Simulation summary

Within r2SCAN + SOC, NbCo2Ni (R-3m) is found to have a Co orbital magnetic moment (spin quantization axis along c) of 0.028 Bohr magnetons and an orbital magnetic moment of cobalt with spins along the a axis of 0.029 Bohr magnetons. Within r2SCAN + SOC, BaMgMnTe3 (Cmcm) is found to have a mL(Mn) with the spin axis along [1 −0.01 0] of 0.036 Bohr magnetons and a mL(Mn) with the spin axis along [0.11 1 0] of 0.034 Bohr magnetons. Within HSE06 + SOC, free carriers (electrons) in zinc monosulfide (ZnS) (P3m1) is found to have a thermopower S with 1e+18 carriers/cm³ at room temperature of -284 uV/K, a thermopower S with 1e+19 carriers/cm³ at room temperature of -111 uV/K and a thermopower S with 1e+20 carriers/cm³ at room temperature of -27 uV/K. K2PrBiS4 (P2/m) was studied in r2SCAN+rVV10 (remark: 4f levels left out), where its bandgap calculated with spin–orbit coupling (SOC) equals 1.97 eV and its computed SOC-corrected minimum direct gap equals 2.02 eV. Ba5Sr (P4/mmm) was studied in DFT-r2SCAN, where its energy of cohesion equals 2.02 eV atom⁻¹, its electronic DOS g(EF) equals 0.66 per eV per atom, its Sommerfeld constant without mass enhancement equals 9.42 mJ/(mol K²) and its mass per unit volume equals 3.26 g/cm³. Ge(i) in eulytine-type bismuth orthogermanate was studied in r2SCAN with HSE06 band edges, where its (−3/−4) transition level below the conduction band equals 0.60 eV. Ti2Ni2RhIrGa2 (P-4m2) was studied in DFT-r2SCAN, where its iridium electric field gradient (Vzz) equals 0.73 ×10²¹ V/m², its asymmetry parameter η of the Ir EFG tensor equals 0.80, its absolute value of the nuclear quadrupole coupling constant of iridium equals 14.5 MHz, its highest zero-field quadrupole resonance frequency of the Ir nuclei equals 7.98 MHz and its asymmetry parameter η of the Ga EFG tensor equals 0.10. Within r2SCAN + SOC, Fe2TiIn (P4/mmm) is found to have a Ti orbital magnetic moment (spin quantization axis along c) of -0.033 Bohr magnetons, an In orbital magnetic moment (spin quantization axis along c) of 0.002 Bohr magnetons, an orbital magnetic moment of iron with spins along the a axis of 0.062 Bohr magnetons, an orbital magnetic moment of titanium with spins along the a axis of -0.027 Bohr magnetons and an orbital magnetic moment of indium with spins along the a axis of 0.000 Bohr magnetons. O(i) in brannerite cadmium metavanadate (in the growth that favours it most) was studied in r2SCAN with HSE06 band edges, where its defect formation energy at the valence band maximum (q = +4) equals -0.84 eV and its defect formation energy at the valence band maximum (q = +3) equals -0.70 eV. tetragonal iron monoselenide was studied in r2SCAN+rVV10 shifted to the HSE06 gap, where its computed energy difference ΔE (absorption onset minus band gap) equals 0.04 eV, its energy at which direct absorption first reaches 10 per micrometre equals 2.54 eV, its α_dir(589 nm) equals 2.0 per μm and its ideal PCE at 0.5 μm absorber thickness (direct transitions only) equals 19.9 %. RaGd2F8 (C2/m) was studied in r2SCAN + SOC, where its orbital magnetic moment of gadolinium with spins along the b axis equals 0.014 Bohr magnetons and its mL(Gd) with the spin axis along [1 0 −0.80] equals 0.014 Bohr magnetons. Within r2SCAN with HSE06 band edges, Al(i) in GaAl3As4 (P-43m) (in the growth that favours it most) (remark: further charges may be stable) is found to have a defect formation energy at the valence band maximum (q = +1) of 1.57 eV.